DFT results

r²SCAN ΔSCF on HSE06 geometries gives a Si atom (bonded to 3 O at 1.62 to 1.66 Å and 1 Si at 2.55 Å; 1.4 Å from the defect's centre; 5.1 Å into the amorphous SiO2 from the interface) at an O vacancy (charge 0; 3.8 Å into the amorphous SiO2 from the interface) in a stack of Si(111)–SiO<sub>2</sub> interface (remark: atoms' shifts narrowly missed their lab check; one small model of the interface; the frozen core made Si's shifts 12% too large in test molecules) a Si 2p core-level shift relative to the same atom in the defect-free structure of -0.76 eV.